According to transition-state theory on rev-vdW-DF2//r²SCAN+rVV10, the reaction AlMe3 → AlMe2* + Me* (AlMe3 = trimethylaluminium) at a full inhibitor layer of (dimethylamino)trimethylsilane (bound by SiMe3(NMe2) → SiC5H14N* + ½ H2; 1.9 per nm²) on clean ruthenium (0001) surface (1.57 nm² supercell, gas pressure 10 Pa) (remark: not checked against measurements; from a constrained structure, not a true saddle; other bonds change too; the inhibitors move aside, over an unknown barrier; the product can fall back, so it assumes a further step that takes 1 s; the top may be a constrained point on the way into the layer; with estimated vibrations) has a log10 of the net rate per site in s⁻¹ at 150 °C, ignoring competing reactions of 0.9, a log10 of the net rate per site in s⁻¹ at 250 °C, ignoring competing reactions of -0.2 and a log10 of the net rate per site in s⁻¹ at 350 °C, ignoring competing reactions of -2.3.